DFT results

When TiCO4 (space group Cmmm) (on the lattice of TiSiO4) is calculated with DFT (PBEsol), the computed E_gap is 0.00 eV. When O6RuSr2Zr (space group I4/m, #87) (ε_[001] = +1.6%, uniaxial) is calculated with DFT (PBE), the net magnetic moment μ is 0.20 Bohr magnetons per atom. When AlGa5N6 (space group P3m1, #156) (biaxially strained by -2.4% in the (10-10) plane) is calculated with DFT (PBE), the E(ε) − E(0) is 15.85 meV/atom and the half-trace of the in-plane stress tensor (compression negative) is -9.345 GPa. When ordered W0.75Mo0.25Ge0.25Si1.75 (space group Imm2, #44) is calculated with PET-OMat-S (machine-learned potential), the Hill-averaged shear modulus G_H is 151.4 GPa and the E_VRH is 364.4 GPa.